DFT results

With r2SCAN+rVV10, we obtain for BaSrAs4 (barium strontium arsenide) [Pm] (at 300 K) a median mean free path of heat-carrying phonons of 16 nm, a v_median of heat-carrying phonons of 1.9 km/s and a median τ of heat-carrying phonons of 8.0 ps. With r²SCAN, we obtain for Ca3Ga2Ge4O14 [C2] (remark: without LO-TO splitting) a highest Γ-point phonon frequency of 849 1/cm. With r²SCAN, we obtain for MgSSeZn [R3m] a volume of 23 Å^3/atom. Calculations on Br7STa3 [Cm] with r2SCAN+rVV10 yield a mean onsite force constant of the tantalum atoms of 298 N/m, a mean onsite force constant of the sulfur atoms of 222 N/m and a mean onsite force constant of the bromine atoms of 108 N/m. Calculations on Y3Mg7Ru intermetallic [P6_3/mmc] with r²SCAN yield a Δa/a (%) per 1% ΔV/V of 0.35 and a % change in c per 1% change in cell volume of 0.30. With r²SCAN, we obtain for FeAl3 [P42/mnm] a 1D u_rms(Fe) at 298 K of 0.057 Å and a 1D u_rms(Al) at 298 K of 0.082 Å. With r²SCAN, we obtain for NiGa2 intermetallic [I4/mmm] a λ of 0.39, a proportion of the total e-ph coupling strength λ carried by the three lowest-lying branches of 31 %, a superconducting critical temperature Tc of 0.24 K, an anisotropic Tc of 0.36 K, a superconducting transition temperature from the McMillan formula of 0.27 K and a Tc (Allen-Dynes) of 0.28 K. Calculations on B2MgO6Zr [R-3] with r²SCAN yield a phonon cut-off frequency ν_max of 1396 1/cm, a highest zone-centre LO frequency of 1396 1/cm, an average phonon frequency ⟨ω⟩ of 537 1/cm, a Debye temperature from the mean phonon frequency of 1030 K, a maximum phonon gap width Δω_max of 263 1/cm and a ZPVE of 99.8 meV/atom. Calculations on ZnSn2Se4 (zinc tin selenide) [C2] with r2SCAN+rVV10 (remark: without LO-TO splitting) yield a highest Γ-point phonon frequency of 229 1/cm. Calculations on MnFeGaO4 (manganese iron gallium oxide) [Imma] (at 300 K) with r2SCAN+U yield an intragrain lattice thermal conductivity along a for a grain size of 100 nm of 7.6 W/m·K, an intragrain lattice thermal conductivity along b for a grain size of 100 nm of 7.4 W/m·K and an intragrain lattice thermal conductivity along c for a grain size of 100 nm of 7.3 W/m·K. Calculations on electrons in Ca3Pb [Pm-3m] with r2SCAN + spin-orbit coupling (remark: The undoped crystal's own electrons and holes change the coefficient by 10 μV/K or more up to 10²⁰ per cm³ at 300 K, up to 10²⁰ at 600 K and up to 10²⁰ at 900 K, and the second set's often at heavier doping and lower temperature too. Those values hang on the overlap, and on giving electrons and holes the same relaxation time. r2SCAN can close a real gap. HSE06 gives these bands no gap) yield a Seebeck coefficient S at room temperature and doping concentration 1e+18 cm⁻³ of -15 uV/K, a Seebeck coefficient S at room temperature and doping concentration 1e+19 cm⁻³ of -15 uV/K, a Seebeck coefficient S at room temperature and doping concentration 1e+20 cm⁻³ of -19 uV/K and a Seebeck coefficient S at room temperature and doping concentration 1e+21 cm⁻³ of -20 uV/K. With r²SCAN, we obtain for AgHg2PO4 [Pbam] (remark: without LO-TO splitting) a highest Γ-point phonon frequency of 1034 1/cm.